First-principles data

According to PBEsol, Hg2PbSn in Cmmm has a ρ_calc of 11.62 g/cm^3, an average nearest-neighbor distance ⟨dNN⟩ of 3.156 Å, a cell length a of 3.381 Å, a cell length b of 5.702 Å, a unit-cell edge length c of 10.78 Å and an average distance d_avg from Pb to the 12 nearest atoms of 3.406 Å.

According to PET-OMat-S (machine-learned potential), V_P^{0} (site 2 of 2) in Al6P5N in P31m (36-atom supercell, elemental reference states) has a formation enthalpy of 3.7 eV.

At the rev-vdW-DF2 level, a 2D sheet of ordered SnS0.5Se0.5 in Amm2 (layer count 2) shows a cleavage energy Ecl of 0.5 J m-2.

According to PET-OMAD-S+D3(BJ) (machine-learned potential), a 2D sheet of Sb2Se3 in Pnma (1-layer) has a cleavage energy Ecl of 0.9 J m-2.

At the PBE+D3(BJ) level, a (100)-oriented InAl2PAs2 surface in Imm2 (4.1 Å thick film) shows an ionization potential of 5.7 eV.

At the r2SCAN level, the (11-20) surface of TaNbC2 in R-3m (7.9 Å film) shows a work function of 3.8 eV.

At the PBE level, TiMo2WFe8 in P3m1 (remark: doubtful: it includes the strain energy of another functional's geometry) shows a mixing energy relative to TiMo3Fe8 and TiW3Fe8 in the P3m1 structure of -0.192 meV atom⁻¹.

According to PBEsol, V_Mo^{0} in Mo6PtAl in Pm-3 (simulation box of 32 atoms) has a mean outward NN displacement Δr around the defect of -0.016 Å and a maximum host-atom displacement of 0.145 Å.

According to PET-OMat-S (machine-learned potential), Zr2NiZnAl2 in C2/m has a heat of formation of -0.4 eV per atom.

At the r2SCAN level, As_P in Na4HgP2 in R-3m (1 out of 8) shows a cell length a of 4.980 Å, a unit-cell edge length c of 25.63 Å, a mean distance between the dopant and the closest atom of 2.482 Å and an atomic volume change ΔΩ/Ω0 of 1.003 %.

At the PBEsol level, As_Ge (next to 2 Si and 2 Sn) in SnSi3CGe3 in Pm (x_As = 16.7%) shows an electronic density of states near the Fermi level (within about 0.4 eV) of 0.182 states/eV per atom.

At the r2SCAN level, Ti_Al (next to 1 Ag and 11 Al) in AgAl5 in P2/m (1 out of 30) shows an electronic density of states near the Fermi level (within about 0.4 eV) of 0.372 states/eV per atom.

At the PBE level, HfTi2Fe in P4/mmm shows a calculated band gap of 0.0 eV.

At the MACE-MPA-0 (machine-learned potential) level, Cr8CN3 in C222 shows a GH of 86.91 GPa, a Hill-averaged Young's modulus of 230.1 GPa, a maximum zone-centre phonon frequency ω_max of the modelled cell of 603.4 cm-1, a Poisson's ratio (Hill) of 0.324, an aggregate compressional wave velocity VP of 7.005 km s⁻¹ and a transverse sound velocity vt of the polycrystalline aggregate of 3.578 km s⁻¹.

According to PBE, Ni3Cu2Ag3Sn4 in P2/m has a ρ_calc of 8.613 g/cm^3, an average nearest-neighbor distance ⟨dNN⟩ of 2.610 Å, a cell length a of 6.830 Å, a cell length b of 4.084 Å, a unit-cell edge length c of 7.805 Å and a β (conventional cell) of 102.7 degrees.

According to MACE-MPA-0 (machine-learned potential), a (111)-oriented alpha-Fe surface (8.2 Å thick film) has a surface energy per unit area of 2.7 J m-2. Experimentally, Fe (δ, Im-3m) has a mean surface energy of 2.08 J/m² (polycrystal).

At the optB88-vdW level, Hf3SSe5 in R3 shows an atomic volume of 25 Å³ per atom.

According to HSE06, a 2D sheet of Sn3SSe5 (remark: doubtful) has a CBM depth below vacuum of 4.9 eV.

According to PBEsol, Ga3PAs2 in P63mc has a heat of formation of -0.3 eV per atom.

At the HSE03 level, a (001)-oriented wolframite-type ScTaO4 surface (10.1 Å thick film) shows a calculated minimum direct energy gap of 4.553 eV.

According to PW91, a (11-20)-oriented wurtzite MgSe surface (10.5 Å thick film) has an ionization potential of 6.3 eV.

According to PBE0@PBE, a (010)-oriented Al3BP4 surface in Cm (5.6 Å thick film) has an ionization potential of 6.4 eV.

According to PBE, a (110)-oriented half-Heusler ScNiSb surface in F-43m (4.3 Å thick film) has an ionization potential of 3.8 eV.

At the r2SCAN level, In2AlNP2 in P3m1 shows an atomic volume of 20 Å³ per atom.